DFT results

Crystal & Case & Method & Remark & Binding energy of the solute–V_Ru pair at neighbouring sites (positive = bound) [eV] \\
\hline
Na on Ru's site in amorphous Ru37Ta37N26 & mean over sites & r2SCAN meta-GGA & not checked against measurements; a learned potential made the glass; only 1 site gave a value; sites were chosen for an easy hop of the host's atom & 0.32 \\
substitutional boron on an ruthenium site in a-Ru46W28N26 & site-averaged & RPBE on r2SCAN geometries & not checked against measurements; a learned potential made the glass; some hops differ from the host atom's; only 1 site gave a value; sites were chosen for an easy hop of the host's atom & -0.04 \\
substitutional zinc on an ruthenium site in a-Ru72B28 & site-averaged & RPBE on r2SCAN geometries & not checked against measurements; a learned potential made the glass; some hops differ from the host atom's; sites were chosen for an easy hop of the host's atom & 0.24 \\
Nb on Ru's site in amorphous Ru37Ta37N26 & mean over sites & PBEsol on r2SCAN geometries & not checked against measurements; a learned potential made the glass; only 1 site gave a value; sites were chosen for an easy hop of the host's atom & -0.18 \\
substitutional zirconium on an ruthenium site in a-Ru50Ta50 & site-averaged & PBEsol on r2SCAN geometries & not checked against measurements; a learned potential made the glass; some hops differ from the host atom's; only 1 site gave a value; sites were chosen for an easy hop of the host's atom & 0.26 \\
substitutional palladium on an ruthenium site in a-Ru46W28N26 & site-averaged & r2SCAN meta-GGA & not checked against measurements; a learned potential made the glass; only 1 site gave a value; sites were chosen for an easy hop of the host's atom & 0.37 \\
Sn on Ru's site in amorphous Ru72B28 & mean over sites & PBEsol on r2SCAN geometries & not checked against measurements; a learned potential made the glass; some hops differ from the host atom's; sites were chosen for an easy hop of the host's atom & 0.50 \\
Sn on Ru's site in amorphous Ru46W28N26 & mean over sites & PBEsol on r2SCAN geometries & not checked against measurements; a learned potential made the glass; only 1 site gave a value; sites were chosen for an easy hop of the host's atom & 0.81 \\